DFT results

We ran r2SCAN on the (012) surface of BaPd2SnSb (P21/m) and found that its surface energy σ is 0.80 J/m2.
We ran r²SCAN+rVV10 on Cu1 Hf1 Si2 (111) (#129) and found that its surface energy σ is 1.91 J/m2.
We ran r2SCAN on Ba1 Cd24 Mg7 Te32 (010) (#42) and found that its surface energy σ is 0.28 J/m2.
We ran PBEsol on the (331) surface of LiRhIn2 (Fm-3m) (remark: perhaps lowered by a distortion) and found that its surface energy σ is 1.04 J/m2.
We ran r2SCAN on O32 W1 Zr15 (100) (#121) (remark: perhaps lowered by a distortion) and found that its surface energy σ is 2.55 J/m2.
When B2 Co3 Gd1 (10-11) (#191) is calculated with r2SCAN, the surface energy σ is 2.20 J/m2.
When Fe1 Ga3 Mn2 (011) (#64) is calculated with r2SCAN, the surface energy σ is 1.62 J/m2.
We ran r²SCAN+rVV10 on Bi4 Sb2 Zn3 (10-1) (#2) and found that its surface energy σ is 0.39 J/m2.